| Crystal | Space group | System | Functional | r_min(Ti–S), charge state q = +2 [angstrom] | off-center distance of the Ti dopant, charge state +2 [angstrom] | r_min(Ti–S), charge state q = +1 [angstrom] | off-center distance of the Ti dopant, charge state +1 [angstrom] | r_min(Ti–S), charge state q = 0 [angstrom] | off-center distance of the Ti dopant, charge state 0 [angstrom] |
|---|---|---|---|---|---|---|---|---|---|
| Zn4SeS3 | P-43m | Ti on Zn's site, an ordered alloy | DD-RSH-CAM | 2.28 | 0.03 | 2.35 | 0.06 | 2.43 | 0.04 |